polar orthorhombic HfO$_2$ (Pca2$_1$), aluminum dopant on a hafnium site complexed with a titanium dopant on a hafnium site, charge 0, spin 1/2, about C1 symmetry, nucleus: Hf with 7 O at 2.06 to 2.32 Å, 3.54 Å from the atom with the most spin / PBEsol on HSE06 geometries (remark: a lower, rearranged state exists; the electron may be partly the host's own; the isotropic part lacks core polarization) / isotropic component of the ¹⁷⁷Hf hyperfine tensor: -4.90 MHz / axial part (A∥ − A$_{iso}$)/2 of the ¹⁷⁷Hf hyperfine tensor: 0.34 MHz
alpha-Al$_2$O$_3$ (R-3c), carbon dopant on an aluminum site complexed with a vacant aluminum site, charge 0, spin 1, about C1 symmetry, nucleus: O with 3 Al at 1.87 to 1.94 Å, 9.36 Å from the atom with the most spin / r²SCAN on HSE06 geometries (remark: the ground state is unsure; in a test radical the isotropic part was over 25% off the all-electron value) / isotropic ¹⁷O hyperfine constant A$_{iso}$: -43.8 MHz / ¹⁷O anisotropic hfi parameter (A∥ − a)/2: -53.2 MHz
non-crystalline In–Ga–Zn oxide with [In]:[Ga]:[Zn] = 3:2:1, Zn atom (bonded to 5 O at 1.98 to 2.30 Å), defect-free, quenched sample 5 / HSE06 on r²SCAN geometries (remark: such values missed their lab check; a learned potential made the glass) / ⁶⁷Zn NMR quadrupolar coupling parameter C_Q: 18.7 MHz
diamond-cubic Ge (Fd-3m), vacancy of Ge next to a vacancy of Ge, net spin 1 μB at charge -1 and 2 μB at charge -2 / DD-r²SCAN (remark: the spin is unsure; a lower electronic state was found; less sure for a partly filled level; depends on the cell's size) / (−1/−2) defect level above the top of the valence band: 0.27 eV / (−1/−2) defect level below the bottom of the conduction band: 0.43 eV
AlNi (Pm-3m), kink in the [1-11]-oriented step on the (110) surface, unreconstructed, from the vicinal (6 5 -2) surface with kinks 8.3 Å apart and terraces 7.7 Å wide, the sort of kink that has 0.5 more Al atoms than the crystal and its terraces would have, for the Al atom with 8 neighbours within 2.98 Å / GGA-PBEsol / outward relaxation perpendicular to the vicinal surface relative to the bulk-terminated position: -0.03 Å / mean signed deviation of bond lengths from their bulk values: -0.3 %
zinc blende SiGe (F-43m), phosphorus dopant on a germanium site complexed with an antimony dopant on a silicon site, an ordered alloy, charge +1, spin 1/2, about C3v symmetry, nucleus: Si with 4 Ge at 2.39 to 2.40 Å, 9.64 Å from the atom with the most spin, mean of 3 alike / r²SCAN on HSE06 geometries (remark: rough, as it's sensitive to the k-mesh; the isotropic part lacks core polarization) / ²⁹Si isotropic hyperfine coupling constant: -17.4 MHz / b(²⁹Si) (A∥ = a + 2b): -0.29 MHz
the gas-phase abstraction Rh(MeCp)(chd) + Br → Rh(cyclo[C(CH2)CHCHCHCH])(chd) + HBr, chd: 1,3-cyclohexadiene / r²SCAN-D4//ωB97X-D3(BJ) (remark: the same calculation in ωB97M-V missed its lab check on activation energies; the saddle lies below the separated products) / activation enthalpy ΔH‡ at 298 K for the doublet pathway from isolated reactants: -43.4 kJ mol⁻¹
GeO$_2$/Ge(111) stack, O atom (bonded to 2 Ge at 1.72 to 1.79 Å with an angle of 138°; 3.4 Å from the defect's centre; 0.5 Å into the amorphous GeO2 from the interface) at a Ge dangling bond (backed by three Ge) (charge -1; 0.5 Å into the Ge from the interface) in a stack / PBEsol ΔSCF on HSE06 geometries (remark: atoms' shifts narrowly missed their lab check; one small model of the interface) / ΔBE(O 1s) vs. the interior mean of defect-free amorphous GeO$_2$: -1.13 eV / initial-state contribution to the O 1s core-level shift relative to the mean line position inside defect-free amorphous GeO$_2$: -0.39 eV / total minus initial-state O 1s BE shift, both measured from the mean line inside the amorphous GeO$_2$ with the defect absent: -0.74 eV
BH$_2$(ads) on Cl-precovered Rh(211) with an Cl areal density of 5.6 × 10^14 cm⁻², 1.07 nm² cell / r²SCAN+rVV10//rev-vdW-DF2 (remark: the same calculation in rev-vdW-DF2 missed its lab check on clean surfaces; the slab's lower magnetic state isn't used) / E$_f$ (vs. BH$_3$(g), H$_2$(g)): -2.32 eV / adsorption energy relative to that on the clean surface (positive = destabilized): 0.53 eV
shorted FeCAP made of (001)-oriented Pca21 Hf$_{0.5}$Zr$_{0.5}$O$_2$ and (100)-oriented, oxygen-terminated IrO$_2$ electrodes, 8 cation planes thick, ordered alloy, rutile IrO2 strained to fit the film, abrupt single-domain model, polarization counted from cubic fluorite, with 1/2 O added for each outermost cation at its top interface, polarized toward the top interface, reached by spontaneous reversal from the opposite polarity / PBEsol with a finer k-mesh on r²SCAN+rVV10 geometries (remark: not checked against measurements; the reference film became distorted at an interface; includes any change in the interface's reconstruction) / energy change from the stoichiometric interface (relative to O2 at 0 K, uncorrected, with the stoichiometric capacitor polarized the opposite way): -0.34 eV per O added
non-crystalline In–Ga–Zn oxide with [In]:[Ga]:[Zn] = 10:1:1, O atom (bonded to 3 In at 2.13 to 2.15 Å), defect-free, quenched sample 5 / r²SCAN (remark: such values missed their lab check; a learned potential made the glass) / ¹⁷O quadrupolar coupling constant C_Q: 4.67 MHz / asymmetry parameter of the nuclear quadrupole interaction: 0.66
O-covered W(110) (0.50 ML, threefold sites, 2×1), surface W atom (bonded to O and 10 W, and to S of the adsorbate; 1.1 Å below the adsorbate-free surface's top heavy atom) beside the adsorbed product of the step H2S → SH* + H* (H2S dissociates at a bond to H), coverage 0.88 per nm² / r²SCAN ΔSCF on r²SCAN+rVV10 geometries (remark: its lab check passed, but had no case like this; the product may have lower forms) / W 4f7/2 BE (vs. E$_F$, one-point calibration to experiment): 31.58 eV / W 4f7/2 chemical shift referenced to the substrate's own W 4f7/2 line: 0.19 eV / initial-state term of ΔE$_B$(W 4f7/2) relative to the substrate line: 0.32 eV / final-state relaxation term in BE(W 4f7/2) − BE(substrate W 4f7/2): -0.13 eV
conversion of adsorbed Ru(acac)2(CO)$_2$ into adsorbed Ru(acac)2(CO) plus adsorbed CO on Ru(0001) covered beforehand with 5.0 O per nm², 1.59 nm² cell, acac: acetylacetonate / harmonic transition-state theory on optB88-vdW//rev-vdW-DF2 (remark: the same calculation in rev-vdW-DF2 missed its lab check on clean surfaces' barriers; may be too fast, as any rise to the separated fragments isn't counted) / log10 k$_{fwd}$ (s⁻¹) at 200 °C: 9.9 / log10 k$_{fwd}$ (s⁻¹) at 300 °C: 10.4 / log10 k$_{fwd}$ (s⁻¹) at 400 °C: 10.7
wurtzite AlN (P63mc), Cr on Al's site, net spin 2 μB at charge +1 and 3 μB at charge 0 / DD-r²SCAN (remark: from an extrapolated curve; such barriers missed their lab check, and real ones can be far lower) / height of the crossing point above the initial-state minimum in the configuration coordinate diagram, electron capture at q = +1: 2.41 eV
the aqueous cleavage of the In-As bond of In(OH)2(H2O)-AsH2 (a cluster model of InAs) by acid hydrolysis with H3O⁺, 4 further explicit waters, etchant at 1 mol/L, hydrolysis / PBE0-D3(BJ)/SMD//B3LYP-D4 (remark: this method missed its lab check; the change with temperature is unreliable; the metal has fewer neighbors than in many solids, so may react far more easily than its film; the metal may hold too few waters; ωB97M-V's barriers on metals are below measured ones) / base-10 logarithm of the per-bond Eyring rate in s⁻¹ at 80 °C and an etchant concentration of 1 mol L⁻¹: 0.3 / base-10 logarithm of the per-bond Eyring rate in s⁻¹ at 160 °C and an etchant concentration of 1 mol L⁻¹: 2.7
bixbyite In2O3 (Ia-3), Re on In's site, on the In site with 6 O neighbours at a mean 2.18 Å, net spin 2 μB at charge +2 and 3 μB at charge +1, in a metastable form at charge +2 / DD-r²SCAN (remark: from an extrapolated curve; such barriers missed their lab check, and real ones can be far lower) / height of the crossing point above the initial-state minimum in the configuration coordinate diagram, electron capture at q = +2: 0.04 eV